Calculated properties

Compound & System & Method & Remark & Result \\
\hline
amorphous InGaZnO_x (In/Ga/Zn molar ratio 3/2/1) & O atom (bonded to 3 Ga; 3.56 Å from the defect) at an O vacancy (charge 0; the missing O was bonded to 3 In; nearest metals In at 1.7 Å, In at 2.0 Å, In at 2.3 Å, Ga at 3.0 Å and Ga at 3.5 Å) & HSE06 on r²SCAN geometries & such values missed their lab check; a learned potential made the glass & ¹⁷O QCC (C_Q) 5.68 MHz \\
a-In-Zn-O (cation ratio In:Zn = 1:2) & O atom (bonded to 3 In at 2.04 to 2.10 Å), quenched sample no. 5, free of defects & HSE06 on r²SCAN geometries & such values missed their lab check; a learned potential made the glass; the sign means little, as η is near 1 & ¹⁷O QCC (C_Q) 4.50 MHz \\
a-Ga-Zn-O (cation ratio Ga:Zn = 1:5) & O atom (bonded to 1 Ga and 2 Zn; 3.54 Å from the defect) at an O vacancy (charge 0; the missing O was bonded to 4 Zn; nearest metals Zn at 1.6 Å, Zn at 1.7 Å, Zn at 1.9 Å, Zn at 2.4 Å and Zn at 3.1 Å) & HSE06 on r²SCAN geometries & such values missed their lab check; a learned potential made the glass & ¹⁷O QCC (C_Q) 4.75 MHz \\
amorphous Ga-Zn oxide (Ga:Zn = 2:1) & O atom (bonded to 2 Ga and 1 Zn; 3.98 Å from the defect) at an O vacancy (charge 0; the missing O was bonded to 2 Ga and 1 Zn; nearest metals Ga at 1.2 Å, Ga at 1.5 Å, Zn at 2.7 Å, Ga at 3.5 Å and Zn at 3.6 Å) & HSE06 on r²SCAN geometries & such values missed their lab check; a learned potential made the glass; includes a lasting rearrangement of the glass & ¹⁷O QCC (C_Q) 6.16 MHz \\
a-In-Ga-O (cation ratio In:Ga = 1:2) & O atom (neighbours Ga at 1.84 Å (which has 4 O), Ga at 1.92 Å (3 O), In at 2.11 Å (5 O); 2.52 Å from the defect) at an O vacancy holding one H (charge -1; as H on metal; the missing O was bonded to 1 In and 2 Ga; nearest metals Ga at 1.8 Å, In at 2.1 Å, Ga at 2.4 Å, In at 3.0 Å and Ga at 3.6 Å) & r2SCAN & such values missed their lab check; a learned potential made the glass; it may ionize in a larger cell; metals trap two of the electrons, and in HSE06 such forms are almost never as stable as charge +1 & ¹⁷O QCC (C_Q) 4.16 MHz; asymmetry parameter η of the electric field gradient tensor 0.07 \\
amorphous In-Ga oxide (In:Ga = 1:1) & O atom (bonded to 2 In and 1 Ga; 2.91 Å from the defect) at interstitial H (charge -1; as H on metal; nearest metals In at 1.8 Å, In at 2.0 Å, Ga at 3.1 Å, Ga at 3.5 Å and Ga at 3.7 Å) & HSE06 on r²SCAN geometries & such values missed their lab check; a learned potential made the glass; usually not the lowest form at this charge & ¹⁷O QCC (C_Q) 4.63 MHz \\
amorphous In-Ga oxide (In:Ga = 1:5) & O atom (bonded to 3 Ga; 3.08 Å from the defect) at interstitial H (charge -1; as a hydroxyl; nearest metals Ga at 2.2 Å, Ga at 2.4 Å, In at 2.7 Å, In at 3.0 Å and Ga at 3.2 Å) & LAK on r²SCAN geometries & such values missed their lab check; a learned potential made the glass; metals trap two of the electrons, and in HSE06 such forms are almost never as stable as charge +1; includes a lasting rearrangement of the glass & ¹⁷O QCC (C_Q) 5.90 MHz \\
amorphous In-Ga-Zn oxide (In:Ga:Zn = 1:4:1) & O atom (bonded to 2 Ga and 1 Zn at 1.82 to 2.00 Å), defect-free, quenched sample 3 & r2SCAN & such values missed their lab check; a learned potential made the glass & ¹⁷O QCC (C_Q) 5.87 MHz; asymmetry parameter η of the electric field gradient tensor 0.57 \\
a-In-Zn-O (cation ratio In:Zn = 2:1) & O atom (bonded to 2 In and 1 Zn; to 3 In and 1 Zn without the defect; 2.88 Å from the defect) at an O vacancy holding one H (charge +1; as H on metal; the missing O was bonded to 3 In; nearest metals In at 1.7 Å, In at 2.0 Å, In at 3.3 Å, Zn at 3.5 Å and In at 3.6 Å) & r2SCAN & such values missed their lab check; a learned potential made the glass; includes a lasting rearrangement of the glass & ¹⁷O QCC (C_Q) 2.85 MHz; asymmetry parameter η of the electric field gradient tensor 0.45 \\
amorphous InGaZnO_x (In/Ga/Zn molar ratio 2/3/1) & O atom (bonded to 1 In and 2 Ga; 3.27 Å from the defect) at an O vacancy (charge 0; the missing O was bonded to 2 Ga and 1 Zn; nearest metals Ga at 0.9 Å, Ga at 2.0 Å, Zn at 2.2 Å, Zn at 2.9 Å and Ga at 3.2 Å) & LAK on r²SCAN geometries & such values missed their lab check; a learned potential made the glass; includes a lasting rearrangement of the glass & ¹⁷O QCC (C_Q) 4.52 MHz \\
a-Ga-Zn-O (cation ratio Ga:Zn = 1:2) & O atom (bonded to 2 Ga and 1 Zn; 2.95 Å from the defect) at an O vacancy holding two H (charge +2; as one H on metal and a hydroxyl; the missing O was bonded to 1 Ga and 3 Zn; nearest metals Ga at 1.7 Å, Zn at 2.1 Å, Zn at 2.3 Å, Zn at 2.9 Å and Ga at 3.4 Å) & r2SCAN & such values missed their lab check; a learned potential made the glass & ¹⁷O QCC (C_Q) 4.27 MHz; asymmetry parameter η of the electric field gradient tensor 0.52 \\
amorphous InGaZnO_x (In/Ga/Zn molar ratio 3/1/1) & O atom (bonded to 4 In; to 3 In without the defect; 3.97 Å from the defect) at interstitial H (charge +1; as a hydroxyl; nearest metals Zn at 2.3 Å, In at 2.6 Å, In at 2.6 Å, In at 2.6 Å and In at 3.0 Å) & LAK on r²SCAN geometries & such values missed their lab check; a learned potential made the glass; the structure isn't a minimum in HSE06; includes a lasting rearrangement of the glass & ¹⁷O QCC (C_Q) 2.47 MHz \\